First-principles data

When Cu2GaAlS4 in No. 82 (-3% uniaxial strain parallel to [110]) is calculated with DFT (PBEsol), the volume is 18.0 Å³/atom.